r²SCAN+rVV10 predicts that an isolated sheet of WReSe4 has an electronic DOS in a window of about ±0.2 eV centered on the Fermi energy of 0.318 states/eV per atom.
rev-vdW-DF2 gives CdSnSe2 in #99 an electronic DOS in a window of about ±0.2 eV centered on the Fermi energy of 0.220 states/eV per atom and a ⟨vF⟩ of 4.296 10⁵ m/s.
DFT (r2SCAN) predicts that VPtS4 in #10 has an electronic DOS in a window of about ±0.2 eV centered on the Fermi energy of 0.435 states/eV per atom, a degree of spin polarisation around EF of 64.94 % and a maximum spin magnetic moment on a single atom of 1.339 μB.
DFT (PBE) gives TiMo in #65 (uniaxial strain ∥ [001]: +3%, transverse dimensions constant) an electronic DOS in a window of about ±0.2 eV centered on the Fermi energy of 1.389 states/eV per atom, a ⟨vF⟩ of 3.959 10⁵ m/s, an elastic strain energy of 11.28 meV/atom and a uniaxial stress (tension positive) of 6.559 GPa.